Compound  Space group  Case  Functional  Density of states within about 0.2 eV of the Fermi level [states/eV per atom]  Largest spin moment on one atom [μB]  Largest orbital moment on one atom, in size [μB]
AlCuCo  P21/m  (100) surface plane, 15.4 Å film  PBEsol+SOC  0.869  1.405  0.105